DFT results

CoAgSnGe₂ (Pmmn), without spin polarization | r2SCAN | density: 8.13 g/cm3 | atomization energy per atom: 3.67 eV/atom | density of states at the Fermi energy: 0.397 per eV per atom